According to HSE06 on r2SCAN geometries, an O atom (bonded to 1 In, 1 Ga and 2 Zn; 2.70 Å from the defect) at an O vacancy (charge 0; the missing O was bonded to 1 In, 1 Ga and 2 Zn; nearest metals Zn at 2.1 Å, Ga at 2.2 Å, In at 2.3 Å, Zn at 2.4 Å and Zn at 3.0 Å) in amorphous InGaZnO4 of low density (4.75 g/cm³) (remark: such values missed their lab check; a learned potential made the glass) has a ¹⁷O C_Q of 2.20 MHz.